formula	symmetry	case	method	remark	result
HfSnS2Se2	P3m1	-	DFT (LDA)	-	calculated smallest direct gap 0.850 eV
L21-TiNi2Al	-	-	DFT (r2SCAN)	-	volume 12 Å³/atom
WSSe	-	2D sheet	optB88-vdW	-	mean in-plane Young's modulus of the sheet 128.1 N/m
BaSrPt10	P6/mmm	+1% biaxial strain in the (0001) plane	DFT (PBEsol)	-	calculated band gap 0.0 eV
HfZrO4	No. 65	+1.5% biaxial strain in the (001) plane, other dimensions held	DFT (PBEsol)	doubtful	mean electron mass 0.87 m_e
SrBaHf2O6	P4/mmm	-	DFT (PBEsol)	-	calculated band gap 3.7 eV
half-Heusler TiPtSn	No. 216	+3% biaxial strain in the (001) plane	DFT (PBE)	-	energy relative to the unstrained cell 19.46 meV/atom; mean in-plane stress, positive in tension 5.360 GPa
ScAlN2	R-3m	-	DFT (PBEsol)	-	volume 10 Å³/atom